DFT results

Crystal; Space group; System; Method; ΔH_f [eV atom⁻¹]; measured
Al2TeO6; R3; -; r2SCAN meta-GGA; -2.2; -
Rh2NaAsO6; C2/m; -; r2SCAN meta-GGA; -1.3; -
CoUC2; P4/nmm; -; DFT (PBE); -0.2; -
Sc2Be3F12; R-3c; -; PBE0; -3.8; -
Ir2P3H9; R32; -; r2SCAN meta-GGA; -0.1; -
HfAgRbTe3; Cmcm; -; DFT (PBE); -0.7; -
hexagonal Laves phase Be2Re; -; -; DFT (PBE); -0.4; -
InKTe2; I-42d; -; DFT (PBE); -0.7; -
Ca2CuZn2Sb3; P63/mmc; no spin; HSE06 hybrid DFT; -0.7; -
CaThF4; P4/mmm; -; r2SCAN meta-GGA; -3.8; -
Y4Co3Al5; P-6m2; -; r2SCAN meta-GGA; -0.4; -
ditellurium chloride (Te2Cl); C2/m; -; r2SCAN+D4; -0.3; -
Mg3Dy2Ge3; P63/mmc; -; r2SCAN meta-GGA; -0.6; -
boron nitride (BN); P63/mmc; -; r2SCAN meta-GGA; -1.4; formation enthalpy -254.4 kJ/mol (hexagonal, 298 K)
MoPbCsF6; F-43m; -; r2SCAN+U; -2.8; -
rhodarsenide (Rh2As); -; -; DFT (PBE); -0.4; -
Pt6YbRb2; R-3m; -; r2SCAN meta-GGA; -0.3; -
FeTlCl3F; Amm2; -; r2SCAN+U+rVV10; -1.4; -
Fe2Sr2O5; Pmmm; -; r2SCAN+U; -2.3; Fe2Sr2O5 (Ima2): formation enthalpy -509.6 kcal/mol (298 K)
CuNiTi; I4mm; -; r2SCAN meta-GGA; -0.3; -
K7Rb3S5; C2; -; r2SCAN meta-GGA; -1.2; -
BiCeLa; I4/mmm; -; r2SCAN meta-GGA; -0.9; -
Lu(CN2)Cl; Cmmm; -; DFT (PBE); -1.1; -
cadmium sulfide (CdS); I41md; -; DFT (PBE); -0.3; CdS (hexagonal, P63mc): formation enthalpy -0.839 eV/atom
phosphorus tribromide (PBr3); Pnma; -; PBE+D3; -0.3; -
LuBiSeS2; R3m; -; optB86b-vdW; -1.2; -
ZrMgCaO4; Pmc21; -; r2SCAN meta-GGA; -3.3; -
PdLaGe2; Cmcm; -; r2SCAN meta-GGA; -0.9; -
AcICl3; P21; -; r2SCAN+rVV10; -2.3; -
IrPbAgF6; P312; -; r2SCAN meta-GGA; -1.8; -
CuPS; Pnma; -; HSE06 hybrid DFT; -0.3; -
BiK3Se3; R3m; -; DFT (PBE); -0.9; -